Calculations on the trigonal Nb₅S₈(0001) surface [No. 149] with r2SCAN+rVV10 yield a work function Φ of 6.18 eV. Calculations on the monoclinic Mg₂FeTi₃N₆(131) surface [No. 12] (slab: large) with r²SCAN yield a ΔE_H* (r2SCAN) of -0.48 eV, a r²SCAN adsorption energy of OH of -0.44 eV and an E_ads(H) − E_ads(OH) (r²SCAN) of -0.04 eV. With HSEsol, we obtain for orthorhombic RhNbO₄ [No. 33] a total magnetic moment per atom of 0.00 μ_B/atom. Calculations on the tetragonal CsSi(101) surface [No. 121] with r2SCAN+rVV10 yield an electron affinity χ from a semilocal functional of 0.55 eV and a semilocal ionisation potential IP = E_vac − EV of 2.06 eV. With DD-RSH-CAM, we obtain for α-LiAlO2 [R-3m] a calculated smallest vertical gap relative to the band gap Eg, both from DD-RSH-CAM of 0.08 eV. Calculations on rhombohedral IrAg₁₂Au₇Zn₈ [No. 160] with r²SCAN yield a formation enthalpy of -0.03 eV per atom. Calculations on tetragonal Sm₃Er₂Pt₂Pb [No. 121] with r²SCAN yield a modulus of elasticity in shear of 23 GPa and a Young's modulus of 63 GPa. With r2SCAN+rVV10, we obtain for Mg2Zn16P6Se9 [F222] a formation energy with respect to competing phases of 44 meV atom⁻¹. With r²SCAN, we obtain for tetragonal Ta₅WCrC₅ [No. 107] a calculated E_gap of 0.00 eV. Calculations on monoclinic MgSnO₂(OH)₂ [No. 6] with r2SCAN+rVV10 yield a theoretical density of 4.39 g/cm3, a formation energy with respect to competing phases of 77 meV atom⁻¹ and an E_coh of 4.54 eV per atom. With r²SCAN, we obtain for tetragonal Ti₃Ru₂Pd₂ [No. 139] a B0 of 203 GPa. With HSE06, we obtain for orthorhombic Cu₂ThTi₂O₇ [No. 58] a calculated E_gap of 2.01 eV. With r²SCAN, we obtain for NaGd2Os5Si5 [P4/nmm] a B0 of 112 GPa. Calculations on rhombohedral LiMgInTeO₆ [No. 146] with r²SCAN yield a volume of 11.0 Å^3/atom. Calculations on tetragonal Sc₂TiN₃ [No. 129] with LAK yield a volume of 10.9 Å^3/atom. With r²SCAN, we obtain for monoclinic LiSrCaMg₂ScN₄ [No. 11] a formation enthalpy of -1.07 eV per atom.